Calculated properties

Q: What does r2SCAN-D4/SMD//B3LYP-D4 give for the aqueous cleavage of the Al-N bond of Al(OH)2(H2O)-NH2 (a cluster model of AlN) by acid hydrolysis with H3O⁺ (3 further explicit waters, etchant at 1 mol/L, hydrolysis) (remark: this method missed its lab check; the metal has fewer neighbors than in many solids, so may react far more easily than its film; the metal may hold too few waters; ωB97M-V's barriers on metals are below measured ones)?
A: The Gibbs free energy barrier at 25 °C (largest rise from the reactants or any preceding minimum) is 38.9 kJ mol⁻¹ and the per-bond log10 TST rate (rate in s⁻¹) for 1 M etchant at T = 25 °C is 6.0.

Task: estimate the LAK on r2SCAN geometries result for an O atom (neighbours Zn at 1.94 Å (which has 4 O), Zn at 1.96 Å (4 O), In at 2.10 Å (6 O); 3.28 Å from the defect) at an O vacancy holding one H (charge 0; as H on metal; the missing O was bonded to 2 In and 2 Zn; nearest metals In at 1.7 Å, In at 2.1 Å, Zn at 2.5 Å, Zn at 2.7 Å and Zn at 2.9 Å) in amorphous In-Ga-Zn oxide (In:Ga:Zn = 5:1:6) (remark: a learned potential made the glass; it may ionize in a larger cell; this form is never the stable one in HSE06).
Answer: spin-up minus spin-down s-electron count in the atomic PAW sphere 0.004 electrons and p spin population ρ_p inside the atom's PAW sphere 0.042 electrons

Task: estimate the HSE06 result for the complex formed by an O vacancy and a Nb atom occupying a Hf lattice site in monoclinic hafnium oxide (charge -1, spin 1, on the O site with 4 Hf at a mean 2.20 Å, about C1 symmetry, nucleus: Nb with 6 O at 2.12 to 2.26 Å, part of the defect and with the most spin).
Answer: N↑ − N↓ in the atom's Voronoi cell 1.491 electrons, site-projected net spin of s character (PAW sphere) 0.012 electrons, p contribution to the site's PAW-sphere spin magnetisation 0.015 electrons and d-orbital spin population in the atom's PAW sphere 1.341 electrons

Task: estimate the ωB97M-V/SMD//B3LYP-D4 with no outer waters result for complex formation in water (C2H2O4 + [Si(C2O4)2(OH)2]²⁻ → [Si(C2O4)3]²⁻ + 2 H2O) (ligand, in any protonation state: oxalate) (remark: not checked against measurements, and ωB97M-V/SMD's mean absolute error on binding constants is 9.3 log units).
Answer: logarithm of the equilibrium constant (log_10 K) at 25 °C 10.1 and standard Gibbs energy of reaction (Δ_rG°) at 25 °C -57.7 kJ mol⁻¹

Q: What does rev-vdW-DF2 give for the reaction Hf(N(CH3)2)3(NH2)(Cp)* → Hf(N(CH3)2)2(NH2)(Cp)* + N(CH3)2* on Hf/N-terminated HfN(100)?
A: The TS Hf···N distance (bond cleavage) is 3.85 Å, the TS imaginary mode frequency with a frozen slab (absolute value) is 140 cm⁻¹, the net charge on the adsorbate at the saddle point (Bader partitioning) is -1.23 e and the ΔE_ZPE‡ for the forward reaction is -0.06 eV.

Task: estimate the HSE06 result for the complex formed by a Ga vacancy and a Be atom occupying a Ga lattice site in wurtzite gallium nitride (total spin moment of 1 μB in the +1 charge state and 0 μB in the 0 charge state, with a metastable structure in the 0 charge state) (remark: the same atoms are lower as another defect; such values missed their lab check).
Answer: emission linewidth at 0 K for electron capture by the +1 charge state 0.44 eV and spectral width of the emission at T = 0 K (h⁺ capture, initial q = 0) 0.43 eV

Task: estimate the G0W0@ωB97X-D3(BJ)//ωB97X-D3(BJ) result for gaseous V(NHMe)4 (name: tetrakis(methylamido)vanadium) (remark: not checked against measurements).
Answer: ionization energy of occupied level 1, counted from the highest, degenerate levels grouped 7.4 eV, ionization energy of occupied level 2, counted from the highest, degenerate levels grouped 8.1 eV, ionization energy of occupied level 3, counted from the highest, degenerate levels grouped 8.3 eV, ionization energy of occupied level 4, counted from the highest, degenerate levels grouped 8.7 eV, ionization energy of occupied level 5, counted from the highest, degenerate levels grouped 9.4 eV and ionization energy of occupied level 6, counted from the highest, degenerate levels grouped 11.4 eV

Task: estimate the RPBE + harmonic transition-state theory on rescaled rev-vdW-DF2 geometries and vibrations result for outward F diffusion at ZrSi2(021) (Si-terminated) (a, b, c with c < a < b, 1.6 atoms of F per nm², segregation from the most stable site ≤ 2.58 Å deep to the most stable surface site) (remark: not checked against measurements).
Answer: log10 of the rate coefficient in 1/s at 200 °C 9.8, log10 of the rate coefficient in 1/s at 300 °C 10.3 and log10 of the rate coefficient in 1/s at 400 °C 10.7

Q: What does HISS give for the complex formed by interstitial C and a Mg atom occupying a Si lattice site in 4H-silicon carbide (space group No. 186) (Si k-site, spin moment 0 μB at q = +2, 1 μB at q = +1, not the ground-state structure at q = +2 but a metastable one) (remark: it has rearranged away from the named sites; the same atoms are lower as another defect; such values missed their lab check)?
A: The emission linewidth at 0 K for electron capture by the +2 charge state is 0.48 eV.

Task: estimate the ωB97M-V//ωB97X-D3(BJ) result for an intermediate of the gas-phase ligand exchange AlH(CH3CH(CH3)O)(CH3) + BH3 → AlH2(CH3CH(CH3)O) + BH2CH3 (singlet state, old and new bonds both present) (remark: not checked against measurements).
Answer: H_rel (298 K, separated reactants as zero) -118.9 kJ mol⁻¹

Q: What does PBE0-D3(BJ)/SMD//B3LYP-D4 give for peracetic acid oxidation of the Si-H bond of SiH(OH)2-H in water (stepwise oxidation mechanism, 3 additional explicit waters, etchant concentration 1 mol/L) (remark: this method missed its lab check; the change with temperature is unreliable)?
A: The per-bond log10 TST rate (rate in s⁻¹) for 1 M etchant at T = 80 °C is -0.3.

Q: What does HISS give for interstitial H in amorphous In-Sn oxide (In:Sn = 9:1) (remark: a learned potential made the glass; not checked against measurements; some of its traps are shallow in r2SCAN, and may ionise in a larger cell)?
A: The standard deviation among samples of the (+1/-1) adiabatic transition level, each charge's most stable site is 0.07 eV.